Task: estimate the DFT-r2SCAN result for Fe(Al) in aluminum [I4/mmm, tetragonal] (1 in every 36 substituted).
Answer: substitution energy -0.1 eV